Computed values

Calculations on the band of the C-H stretch of CH3 bonded to N (the highest in wavenumber of 7 such; 2 modes per cell) at the reacting site after the step Ta(NMe2)5 → Ta(NMe2)4* + NMe2* on bare (0001)-oriented Ru (lateral cell size 1.0 nm²) with DFT-PBEsol (remark: such values missed their lab check in r2SCAN+rVV10; another conformer than in r2SCAN+rVV10; the product may have lower forms) yield a harmonic wavenumber (intensity-weighted mean) of 3032 cm-1.

Calculations on the etch step H(g) → H (on the site's neighbour Ge), with the surface's Ge-Ge parted (the first reaction of H• near the Ge-Ge back bond of (*Ge)(*Si)(*SiF)GeF) on F-terminated Si0.5Ge0.5(100)-(2×1) with one F per dimer atom (near the site: one Ge that starts bonded to Si at 2.37, Ge at 2.43, Ge at 2.45 and Ge at 2.45 Å, 1.22 nm² cell) with rev-vdW-DF2//r²SCAN+rVV10 (remark: not checked against measurements; one random arrangement of the alloy) yield a reaction energy (from the separated reactants to the product) of -1.24 eV.

Calculations on the band of the antisymmetric Si-N stretch of NH2 bonded to two Si (mixed with the bend of NH bonded to two Si; 2 modes per cell) at the reacting site after the step N-MoF5* + NH3 → N-MoF4(NH2)* + HF (earlier: MoF6 binds at N-H and loses F as HF; one surface proton had also moved) on (0001)-oriented β-Si3N4 with 6.0 NH2 and 6.0 NH surface species per nm² (lateral cell size 1.5 nm²) with DFT-PBEsol (remark: the product may have lower forms) yield a mean length of the stretching bonds of 1.822 Å.

With DD-r²SCAN, we obtain for N on O's site in HfSiO4 (I41/amd) (net spin 0 μB at charge +5 and 1 μB at charge +4, in a metastable form at charge +4) (remark: it has rearranged away from the named sites; the same atoms are lower as another defect; a lower electronic state was found; an unsure charge correction; one vibration describes it poorly; such barriers missed their lab check, and real ones can be far lower) a classical capture barrier from the configuration-coordinate curves (hole capture at charge +4) of 0.90 eV.

With RPBE//rev-vdW-DF2, we obtain for SiH3(ad) on a Rh(211) slab preloaded with 1.7 acac ligands per nm² (1.78 nm² cell, acac: acetylacetonate) (remark: the same calculation in rev-vdW-DF2 missed its lab check on clean surfaces; an adsorbed state may be short-lived; a bond is so stretched that an adsorbate may be little more than its pieces; the clean surface was searched harder than the layer; the clean surface's cell may differ in width) a change in adsorption energy from the clean surface (positive if weaker) of 0.76 eV.

With RPBE on rescaled r²SCAN geometries, we obtain for a free-standing 1.84 nm thick (10-10) film of Cu2Al3 intermetallic (#164) (atomic layers: 16, termination: Al on both faces) (remark: this method missed its lab check on elements' work functions) a work function of 4.26 eV.

With DFT-r2SCAN, we obtain for InGaZnO4 (R3m) with Sc on 11.1% of the Zn sites (1.4×10²¹ cm⁻³) (crystal with Ga and Zn in separate layers, periodic array of neutral dopants, at the undoped r2SCAN lattice, no spin-orbit coupling) (remark: not checked against measurements) a shift of the valence band edge on doping (aligned at the host's cores) of -0.169 eV, a spectral weight kept by the valence band edge of 77 %, a share of the valence band edge on Sc of 0.6 %, a shift of the conduction band edge on doping (aligned at the host's cores) of 0.011 eV, a spectral weight kept by the conduction band edge of 99 % and a share of the conduction band edge on Sc of 0.7 %.

With DD-PBE0 on HSE06 geometries, we obtain for the complex formed by F incorporated on the O sublattice and interstitial H (F_O–H_i) in magnesium oxide (MgO) (charge +1, spin 1/2, about C3v symmetry, nucleus: Mg with 1 H at 2.00 Å and 6 O at 2.08 to 2.16 Å, 2.0 Å from the atom with the most spin) (remark: this charge is never the stable one) a quadrupole coupling eQVzz/h of ²⁵Mg of 0.55 MHz and a net spin on the atom (in its Voronoi cell) of -0.006 electrons.

With TASK, we obtain for V_Ga near the interface of pseudomorphic Al0.25Ga0.75N on GaN(0001) (interface 1: Ga-polar GaN(0001) against Al0.25Ga0.75N, site 6.2 Å into GaN with 4 N neighbours) (remark: one site in one model; shallow levels aren't counted; the defect moves or rebonds away from this site; a broken-symmetry spin state) a stable charge with the Fermi level at the VBM of GaN of 3 e and a stable charge with the Fermi level at the CBM of GaN of -3 e.

Calculations on the aqueous cleavage of the Ta-O bond of TaO(OH)2-OTaO(OH)2 (a cluster model of Ta2O5) by H2O2 (keeping its O-O bond) (3 further explicit waters, etchant at 1 mol/L, a path on which the metal first binds the new group) with r²SCAN-D4/SMD//B3LYP-D4 (remark: this method missed its lab check; in ωB97M-V/SMD it lies below a neighboring minimum, so is no barrier from that side; includes the metal's uptake of water; the metal may hold too few waters; forms with a further bridge, which can be much lower, were left out) yield a Gibbs energy of the second transition state relative to the separated reactants (H transfer, 25 °C) of -99.3 kJ/mol.

Calculations on ZrCl4 adsorbed on a bare InAs(110) slab (associative (non-dissociative) adsorption at 0.64 nm⁻²) with r²SCAN+rVV10 yield a net Bader charge on the adsorbate of -0.29 e and a vacuum level shift on adsorption of 0.46 eV.

Calculations on an adatom of silicon on the NiAl(100) surface terminated by aluminum atoms (1.5 Si/nm², most stable site) with rev-vdW-DF2 yield a largest displacement of a host atom of 0.15 Å and a strain energy of the host lattice of 0.08 eV.

Calculations on the reaction Si-C + H2S → Si-SH + H-C of one molecule with one Si-C bond in organosilicate glass (SiCOH) with CH2 as a quarter of its bridges (modelled as Si32C16O48H32) (at one 1.85 Å bond picked as typical, with the attacked Si bonded to 2 O and 2 C, and the leaving C to 2 H and 2 Si at angles of 110°, 110° and 111° to the bond, at the transition state) with r²SCAN+rVV10 (remark: the glass is a bond-switching model) yield an imaginary wavenumber with the rest of the glass held still of 337 cm-1, a distance from the attacked Si to the leaving C of 2.21 Å, a distance from the attacked Si to the molecule's S of 2.65 Å, a distance from the molecule's S to the transferred H of 1.90 Å and a distance from the leaving C to the transferred H of 1.21 Å.

Calculations on AlH(CH3)2 adsorbed on Al-terminated RuAl(100) precovered with 1.9 tmm per nm² (1.07 nm² cell, tmm: trimethylenemethane) with rev-vdW-DF2 yield a net Bader charge on the adsorbate of -0.35 e, a work function change on adsorption of 0.04 eV and a highest harmonic wavenumber of the adsorbate of 2992 cm-1.

Calculations on fluorite CoSi2 Σ9 (221)[1-10] symmetric tilt grain boundary with Mn replacing Si (GB solute coverage = 0.79 atoms nm⁻²) with PBEsol + Landauer transport (remark: the same calculation in r2SCAN missed its lab check on pure metals' clean boundaries; what a magnetic solute adds depends strongly on the functional; the functionals differ on the solute's moment; may not be converged) yield a specific resistance of one spin channel alone (spin up) of 5.71 fΩ m² and a specific resistance of one spin channel alone (spin down) of 5.05 fΩ m².

Calculations on MoH2Cp2 adsorbed on Mo(111) with optB88-vdW//rev-vdW-DF2 (remark: the same calculation in rev-vdW-DF2 missed its lab check; an adsorbate's ring lies on the surface, and has nearly left its metal; some starts fell apart, so it may be short-lived) yield an adsorption energy (negative if bound) of -5.02 eV and a formation energy (against Mo(s), CH4(g) and H2(g)) of 6.76 eV.

Calculations on the gas-phase dissociative ionization e⁻ + SiCl(OMe)3 → Si(OMe)3 + Cl⁺ + 2 e⁻ with CCSD(T)//ωB97X-D3(BJ) (remark: not checked against measurements) yield a thermochemical threshold energy at 0 K of 18.08 eV.

Calculations on an ordered monolayer of the phosphonic acid C6H2F5O3P (R-PO(OH)2 → RPO3H* + ½ H2, R = pentafluorophenyl) on Pt(111) (clean surface) (coverage 3.75 molecules nm⁻², 2 per surface cell) with BEEF-vdW on rev-vdW-DF2 geometries (remark: not checked against measurements) yield a work function of the uncoated surface of 5.92 eV.

With r²SCAN ΔSCF on r²SCAN+rVV10 geometries, we obtain for an F atom (bonded to Xe, and to Hf of the surface) of intact adsorbed XeF2 on fluorinated monoclinic HfO2(-111), with 18.3 F per nm² (coverage 0.76 per nm²) (remark: not checked against measurements; the surface is metastable, as it has a lower form; a bond of the surface opens) a core-level F 1s binding-energy shift (relative to F bonded to Xe in gaseous XeF2) of 0.92 eV, an initial-state part of the F 1s shift (relative to F bonded to Xe in gaseous XeF2) of 2.19 eV and a final-state (screening) part of the F 1s shift (relative to F bonded to Xe in gaseous XeF2) of -1.27 eV.

Calculations on CO loss from adsorbed Ir(hfac)(CO)2, Ir(hfac)(CO)2* → Ir(hfac)(CO)* + CO*, on Ir(211) at an B precoverage of 2.2 nm⁻² (1.82 nm² cell, hfac: hexafluoroacetylacetonate) with optB88-vdW//rev-vdW-DF2 (remark: the same calculation in rev-vdW-DF2 missed its lab check on clean surfaces' barriers) yield an activation barrier from the adsorbed reactant of 0.23 eV and an energy of the transition state relative to the gas-phase reactant of -3.18 eV.

Calculations on the complex formed by B incorporated on the Ga sublattice and Mg incorporated on the Ga sublattice (B_Ga–Mg_Ga) in gallium nitride (GaN) (charge 0, C1 symmetry, local vibrational mode: the highest of 9, mainly a stretch of N-B) with DFT-r2SCAN yield a harmonic wavenumber of 1001 cm-1, a harmonic wavenumber (¹⁰B in place of ¹¹B at the defect's B) of 1033 cm-1 and a harmonic wavenumber (¹⁵N in place of ¹⁴N at an N 1.49 Å from the defect's B) of 992 cm-1.

Calculations on a Zn atom (neighbours O at 1.95, 1.95 and 2.04 Å; H at 1.59 Å; nearest metal Zn at 2.98 Å; 1.59 Å from the defect) at interstitial H (charge -1; as H on metal; nearest metals Zn at 1.6 Å, Ga at 2.1 Å, Ga at 2.4 Å, Zn at 3.0 Å and Zn at 3.1 Å) in amorphous Ga-Zn mixed oxide with a molar Ga-to-Zn ratio of 1:1 with DFT-r2SCAN (remark: not checked against measurements; a learned potential made the glass; usually not the lowest form at this charge; without the cell's charged background, about 0.2 eV higher per unit of positive charge; with the core hole its sign may differ) yield an initial-state Zn 1s binding-energy shift (relative to its element's mean in the defect-free film) of 0.01 eV and an initial-state Zn 1s binding-energy shift (relative to the same atom without the defect) of 0.23 eV.

Calculations on a Ga atom (bonded to 4 O; 3.71 Å from the defect) at interstitial H (charge -1; as a hydroxyl; nearest metals In at 2.5 Å, Zn at 2.6 Å, In at 2.7 Å, In at 2.7 Å and Zn at 2.8 Å) in amorphous In-Ga-Zn oxide (In:Ga:Zn = 1:2:1) with HSE06 on r²SCAN geometries (remark: such values missed their lab check; a learned potential made the glass; it may ionize in a larger cell; metals trap two of the electrons, and in HSE06 such forms are almost never as stable as charge +1; includes a lasting rearrangement of the glass) yield a quadrupole coupling C_Q of ⁷¹Ga of 22.0 MHz.

With DFT-r2SCAN, we obtain for an O atom (bonded to 2 Ga and 2 Zn; 3.67 Å from the defect) at interstitial H (charge -1; as a hydroxyl; nearest metals Ga at 2.5 Å, Zn at 2.5 Å, In at 3.0 Å, In at 3.0 Å and Ga at 3.0 Å) in amorphous 1:3:6 indium-gallium-zinc oxide (remark: not checked against measurements; a learned potential made the glass; it may ionize in a larger cell; metals trap two of the electrons, and in HSE06 such forms are almost never as stable as charge +1; without the cell's charged background, about 0.2 eV higher per unit of positive charge; with the core hole its sign may differ) an initial-state O 1s binding-energy shift (relative to its element's mean in the defect-free film) of 0.83 eV and an initial-state O 1s binding-energy shift (relative to the same atom without the defect) of -0.32 eV.